Simulation summary

With r²SCAN, we obtain for Fe4Pt5Ag in P4/mmm, tetragonal a sizes of spin moments (with spin-orbit coupling, Fe) of 3.30 μB and a net spin moment (with spin-orbit coupling) of 14.48 μB per formula unit.